Calculated properties

Task: estimate the r2SCAN, harmonic result for MnPdAs (space group P-62m).
Answer: r2SCAN frequency of the lowest optical mode at Γ (negative values denote imaginary frequencies) 32 cm-1, ω_max(Γ) (r2SCAN, no LO-TO splitting) 223 cm-1, softest cell-doubling zone-boundary phonon in r2SCAN (imaginary frequencies given as negative) 10 cm-1, r2SCAN most negative phonon frequency (0 if no imaginary modes) 0 cm-1, maximum phonon frequency (r2SCAN) 241 cm-1 and ⟨ωph⟩ (r2SCAN) 126 cm-1

Task: estimate the HSE06 result for Na16Pt7SnH16F64 (space group C2/m).
Answer: theoretical band gap Eg 4.78 eV

Q: What does r²SCAN give for In36TcTe18Se17 (space group P3m1) (remark: the magnetic order is undecided)?
A: The net magnetization is 0.04 Bohr magnetons per atom.

Task: estimate the r²SCAN result for FeSn3 (space group Cmce).
Answer: lowest energy change on exchanging the positions of two dissimilar atoms 1.71 eV

Q: What does r²SCAN give for the (001) face of ZrTiSb (space group I4/mmm)?
A: The surface formation energy is 1.38 J m-2.

Q: What does PBEsol give for Co7Ni2 (space group P-31m)?
A: The density is 9.41 g/cm^3, the signed distance to the hull of all other phases (positive above) is 29 meV atom⁻¹ and the D(EF) is 1.04 per eV per atom.

Task: estimate the r²SCAN result for interstitial F in antifluorite Mg2Ge (space group Fm-3m).
Answer: volume occupied by a single inserted F atom 4.9 Å3 and ΔM_tot of the cell on adding one F atom 0.00 μB

Q: What does evGW0 give for Sn2SeBr2 (space group R-3m)?
A: The theoretical band gap Eg is 1.59 eV.

Q: What does r2SCAN+rVV10 give for ScO2 (space group C2/m)?
A: The density is 4.07 g/cm^3, the signed distance to the hull of all other phases (positive above) is 60 meV atom⁻¹ and the atomization energy per atom is 6.50 eV/atom.

Task: estimate the r²SCAN result for interstitial Cu in Hf8N5 (space group P-4m2).
Answer: binding energy (BE) of one additional Cu atom -2.09 eV, volume occupied by a single inserted Cu atom 12.3 Å3 and ΔM_tot of the cell on adding one Cu atom 0.00 μB

Task: estimate the r2SCAN+D4 result for La2TeI2 (space group R-3m).
Answer: E_exf per unit area 9.58 meV Å⁻²

Q: What does r2SCAN+rVV10 give for PbIF (space group P4/nmm)?
A: The bulk modulus K is 27 GPa.

Task: estimate the r2SCAN, harmonic result for Ag3SiTe4 (space group I-42m).
Answer: r2SCAN frequency of the lowest optical mode at Γ (negative values denote imaginary frequencies) 31 cm-1, ω_max(Γ) (r2SCAN, no LO-TO splitting) 328 cm-1, softest cell-doubling zone-boundary phonon in r2SCAN (imaginary frequencies given as negative) 25 cm-1, r2SCAN most negative phonon frequency (0 if no imaginary modes) 0 cm-1, maximum phonon frequency (r2SCAN) 328 cm-1 and ⟨ωph⟩ (r2SCAN) 119 cm-1

Q: What does r²SCAN give for ThSnPo (space group I4/mmm)?
A: The heat of formation is -0.94 eV/atom.

Q: What does PBEsol give for Cu4SiP8 (space group I4_1/a)?
A: The density is 4.26 g/cm^3 and the signed distance to the hull of all other phases (positive above) is 6 meV atom⁻¹.

Task: estimate the r2SCAN+rVV10 result for Ag7Cd6 (space group R-3m).
Answer: heat of formation 0.00 eV/atom

Task: estimate the rev-vdW-DF2 result for Sb2Se2S (space group R-3m).
Answer: heat of formation -0.28 eV/atom

Q: What does the study of adsorption in HSE06+D4 (starting from r2SCAN's structures) give for the (110) face of Bi3SbO7 (space group P-1)?
A: The E_ads of CO (HSE06+D4) is -0.30 eV.

Task: estimate the r²SCAN result for In4Sn3O12 (space group P-1).
Answer: heat of formation -1.82 eV/atom

Q: What does r²SCAN give for RbNaSe2O7 (space group P-1)?
A: The net magnetization is 0.00 Bohr magnetons per atom.

Q: What does r2SCAN+rVV10 give for Zn2GaPN4 (space group Pmn2_1)?
A: The V/N is 10.5 Å³ per atom.

Q: What does r²SCAN give for LiAgGa (space group P6_3/mmc)?
A: The heat of formation is -0.20 eV/atom.

Q: What does r2SCAN+rVV10 give for Li3Mg2Hg (space group Amm2)?
A: The density is 4.01 g/cm^3, the signed distance to the hull of all other phases (positive above) is 19 meV atom⁻¹, the atomization energy per atom is 1.73 eV/atom and the D(EF) is 0.35 per eV per atom.

Task: estimate the r²SCAN result for TcCd8Zn7Si16P32 (space group C2).
Answer: density 3.75 g/cm^3, signed distance to the hull of all other phases (positive above) 49 meV atom⁻¹ and atomization energy per atom 3.56 eV/atom

Task: estimate the the study of doping limits (r2SCAN+rVV10, against HSE06's band edges) result for Zr2Se3S3 (space group Pm).
Answer: n-type doping limit below the CBM -0.38 eV and p-type dopability limit above the valence band edge -1.05 eV

Q: What does r2SCAN+rVV10 give for AuSb (space group Fm-3m)?
A: The heat of formation is -0.01 eV/atom.

Q: What does r²SCAN give for the (103) surface of ZrFeIr (space group Imma)?
A: The surface formation energy is 2.47 J m-2.

Task: estimate the r²SCAN result for LaPt8 (space group I4/mmm).
Answer: bulk modulus K 203 GPa

Q: What does r²SCAN give for the (110) face of Sr2Pt4Si2As (space group I-4m2)?
A: The surface formation energy is 0.95 J m-2.

Q: What does r²SCAN give for double perovskite Ca3WO6?
A: The heat of formation is -3.07 eV/atom.
As measured, it has a formation enthalpy of -2933 kJ/mol (298 K).

Task: estimate the r²SCAN result for Ruddlesden-Popper Sr3Cr2O7.
Answer: heat of formation -2.75 eV/atom

Task: estimate the HSE06 result for Lu2O3 (space group Pnma).
Answer: theoretical direct band gap 5.76 eV
Experiment gives Lu2O3 (Ia-3) a band gap of 5.5 eV.